Calculated properties

(101) surface of α-cristobalite SiO2 with 4.9 Q³ silanols/nm², band of the antisymmetric Si-O stretch of O bonded to La and two Si (one mode per cell) at the reacting site after the step La-O-H* + Hf(NMe2)4 → La-O-Hf(NMe2)3* + HNMe2 (earlier: LaCp3 binds at O-H and loses Cp as CpH, then H2O replaces the grafted group's Cp with OH, releasing CpH (twice)), slab model with a cell area of 1.6 nm² by PBEsol (remark: another conformer than in r2SCAN+rVV10; other bonds also changed, which the equation doesn't show; the product may have lower forms) => mean length of the bonds involved in the stretch 1.650 Å